First-principles data

- NiAl [Pm-3m], in shear on (123) along [-1-11], other stresses relaxed: r²SCAN min. Ni-Ni distance at max. stress (neighbors defined at zero strain) 2.59 Å, max. Ni-Ni interatomic distance at max. stress (zero-strain neighbor list) 3.54 Å, min. Al-Al distance at max. stress (neighbors defined at zero strain) 2.59 Å, max. Al-Al interatomic distance at max. stress (zero-strain neighbor list) 3.54 Å, shortest Ni–Al bond length at peak stress among bonds present in the unstrained crystal 2.48 Å, maximum Ni–Al bond length at peak stress (bonds as defined in the unstrained crystal) 2.64 Å
- the (310) twin boundary in MnP-type NiSi: r²SCAN smallest distance between two Ni atoms 2.36 Å, d_min(Ni-Si) 2.17 Å, smallest distance between two Si atoms 2.50 Å
- nickel monophosphide [Pbca, no. 61]: rev-vdW-DF2 d_min(Ni-Ni) 2.530 Å, shortest Ni-P interatomic distance 2.244 Å, d_min(P-P) 2.441 Å